At the PBE0 level, SrBa₃O₄ (Pm3̄m) shows an electronic band gap at the PBE0 level of 4.20 eV.

According to PBE0, NaLiSrSiO4 (I-4) has an electronic band gap at the PBE0 level of 7.13 eV.